DD-PBE0 on HSE06 geometries predicts that the (Cl_O + Ca_Ga) complex in monoclinic gallium sesquioxide (charge +1, spin 1/2, on the O site with 3 Ga at a mean 1.91 Å and the Ga site with 6 O at a mean 2.00 Å, about C1 symmetry, nucleus: O with 3 Ga at 1.83 to 1.95 Å, 2.97 Å from the atom with the most spin) has an isotropic hyperfine parameter a for ¹⁷O of -4.93 MHz, an anisotropic ¹⁷O hyperfine coupling constant b (A∥ = a + 2b) of -4.46 MHz, a ¹⁷O quadrupole coupling constant of 4.71 MHz and a Voronoi spin population of the atom of 0.023 electrons.

r²SCAN on HSE06 geometries predicts that the (Zr_Al + Si_Al) complex in corundum (aluminum(III) oxide) (charge -1, spin 1/2, about C1 symmetry, nucleus: O with 2 Al at 1.71 to 1.75 Å and 1 Zr at 2.11 Å, 2.11 Å from the atom with the most spin) (remark: this charge is never the stable one; in a test radical the isotropic part was over 25% off the all-electron value) has an isotropic hyperfine parameter a for ¹⁷O of -12.1 MHz and an anisotropic ¹⁷O hyperfine coupling constant b (A∥ = a + 2b) of -7.25 MHz.

r²SCAN on HSE06 geometries predicts that Ni_Zr in monoclinic zirconium(IV) oxide (charge -2, spin 1, about C1 symmetry, nucleus: O with 2 Zr at 1.97 to 2.09 Å and 1 Ni at 1.98 Å, 1.98 Å from the atom with the most spin) (remark: in a test radical the isotropic part was over 25% off the all-electron value) has an isotropic hyperfine parameter a for ¹⁷O of -25.1 MHz and an anisotropic ¹⁷O hyperfine coupling constant b (A∥ = a + 2b) of -5.44 MHz.

PBEsol on HSE06 geometries gives the (W_Hf + Mg_Hf) complex in monoclinic hafnium(IV) oxide [No. 14] (charge -2, spin 1, about C1 symmetry, nucleus: O with 2 Hf at 2.04 to 2.09 Å and 1 W at 2.06 Å, 2.06 Å from the atom with the most spin) an isotropic hyperfine parameter a for ¹⁷O of 2.90 MHz, an anisotropic ¹⁷O hyperfine coupling constant b (A∥ = a + 2b) of -2.60 MHz, a ¹⁷O quadrupole coupling constant of -2.66 MHz and a Voronoi spin population of the atom of 0.089 electrons.

DD-PBE0 on HSE06 geometries predicts that Ta on Hf's site next to a vacancy of O in HfZrO4 [Pc] (polar orthorhombic phase, Hf and Zr in alternate (001) planes, charge 0, spin 1/2, on the O site with 2 Hf and 2 Zr at a mean 2.19 Å, about C1 symmetry, nucleus: O with 1 Hf at 2.14 Å, 2 Zr at 2.15 to 2.21 Å and 1 Ta at 2.18 Å, 2.18 Å from the atom with the most spin) has an isotropic hyperfine parameter a for ¹⁷O of 1.15 MHz, an anisotropic ¹⁷O hyperfine coupling constant b (A∥ = a + 2b) of -2.86 MHz, a ¹⁷O quadrupole coupling constant of -2.26 MHz and a Voronoi spin population of the atom of 0.040 electrons.

DD-PBE0 on HSE06 geometries gives Mn_Hf in zircon-type hafnium(IV) silicate (charge -1, spin 2, about C2v symmetry, nucleus: O with 1 Si at 1.61 Å, 1 Hf at 2.07 Å and 1 Mn at 2.22 Å, 2.22 Å from the atom with the most spin, mean of 2 alike) an isotropic hyperfine parameter a for ¹⁷O of -8.56 MHz, an anisotropic ¹⁷O hyperfine coupling constant b (A∥ = a + 2b) of -1.93 MHz, a ¹⁷O quadrupole coupling constant of -3.02 MHz and a Voronoi spin population of the atom of 0.040 electrons.

DFT-HSE06 gives the (N_O + N_O) complex in cubic yttrium sesquioxide [No. 206] (charge +1, spin 1/2, about C2 symmetry, nucleus: O with 4 Y at 2.21 to 2.34 Å, 3.07 Å from the atom with the most spin, mean of 2 alike) an isotropic hyperfine parameter a for ¹⁷O of 0.60 MHz, an anisotropic ¹⁷O hyperfine coupling constant b (A∥ = a + 2b) of -0.19 MHz, a ¹⁷O quadrupole coupling constant of 0.56 MHz, an electric field gradient asymmetry parameter of 0.63, a Voronoi spin population of the atom of -0.001 electrons and a p-orbital spin population in the atom's PAW sphere of -0.001 electrons.

DFT-HSE06 predicts that vanadium incorporated on the Ge sublattice in rutile germanium(IV) oxide (charge 0, spin 1/2, about D2h symmetry, nucleus: O with 2 Ge at 1.87 to 1.90 Å and 1 V at 1.91 Å, 1.91 Å from the atom with the most spin, mean of 4 alike) has an isotropic hyperfine parameter a for ¹⁷O of 6.61 MHz, an anisotropic ¹⁷O hyperfine coupling constant b (A∥ = a + 2b) of 2.51 MHz, a ¹⁷O quadrupole coupling constant of 5.12 MHz, an electric field gradient asymmetry parameter of 0.73, a Voronoi spin population of the atom of 0.000 electrons and an atomic s spin population ρ_s (PAW sphere) of -0.001 electrons.

DD-PBE0 on HSE06 geometries predicts that Hg_Si in α-quartz silicon(IV) oxide [No. 154] (charge -1, spin 1/2, about C2 symmetry, nucleus: O with 2 Si at 1.62 to 1.63 Å, 4.41 Å from the atom with the most spin, mean of 2 alike) has an isotropic hyperfine parameter a for ¹⁷O of -0.97 MHz, an anisotropic ¹⁷O hyperfine coupling constant b (A∥ = a + 2b) of -2.26 MHz, a ¹⁷O quadrupole coupling constant of -5.05 MHz and a Voronoi spin population of the atom of 0.011 electrons.

DD-PBE0 on HSE06 geometries gives S_O in zinc monoxide (charge +1, spin 1/2, about C1 symmetry, nucleus: O with 4 Zn at 1.96 to 1.98 Å, 3.24 Å from the atom with the most spin) (remark: this charge is never the stable one; not fully relaxed; probably depends on the cell's size; sensitive to the k-mesh; rough, as it's sensitive to the k-mesh) an isotropic hyperfine parameter a for ¹⁷O of -2.15 MHz and an anisotropic ¹⁷O hyperfine coupling constant b (A∥ = a + 2b) of -5.52 MHz.

DFT-HSE06 gives the (Si_In + Mg_In) complex in bixbyite diindium trioxide (charge +1, spin 1/2, on the In site with 6 O at a mean 2.18 Å and the In site with 6 O at a mean 2.19 Å, about C1 symmetry, nucleus: O with 1 Mg at 2.13 Å and 2 In at 2.13 to 2.24 Å, with the most spin) (remark: a lower, rearranged state exists) an isotropic hyperfine parameter a for ¹⁷O of -49.2 MHz, an anisotropic ¹⁷O hyperfine coupling constant b (A∥ = a + 2b) of -128 MHz, a ¹⁷O quadrupole coupling constant of -13.7 MHz, an electric field gradient asymmetry parameter of 0.17, a Voronoi spin population of the atom of 0.866 electrons and an atomic s spin population ρ_s (PAW sphere) of 0.013 electrons.

PBEsol on HSE06 geometries predicts that the (N_O + N_O) complex in magnesium monoxide (charge -1, spin 1/2, about D2h symmetry, nucleus: O with 6 Mg at 2.10 to 2.13 Å, 3.01 Å from the atom with the most spin, mean of 2 alike) has an isotropic hyperfine parameter a for ¹⁷O of -6.08 MHz, an anisotropic ¹⁷O hyperfine coupling constant b (A∥ = a + 2b) of -4.09 MHz, a ¹⁷O quadrupole coupling constant of -0.29 MHz and a Voronoi spin population of the atom of 0.025 electrons.